formula & system & method & remark & binding energy offset of the yttrium 3d5/2 photoemission peak from the substrate's own peak [eV] \\
\hline
fluorinated bixbyite Y2O3(111), with 3.1 bridging F per nm² & surface Y atom (bonded to 5 O and F; 1.2 Å below the surface's top heavy atom; one of 7 alike) & PBEsol ΔSCF on r2SCAN+rVV10 geometries & its lab check passed, but had no case like this; less sure for a transition metal in a compound & 0.44 \\